First-principles data

With DD-PBE0 on HSE06 geometries, we obtain for Mn on the Ti site (MnTi) in rutile TiO2 (charge +1, spin 2, about C1 symmetry, nucleus: Ti with 6 O at 1.81 to 2.19 Å, 3.82 Å from the atom with the most spin, mean of 2 alike) (remark: not checked against measurements; a lower, rearranged state exists; the sign means little, as η is near 1) a ⁴⁷Ti quadrupolar coupling constant of 21.9 MHz.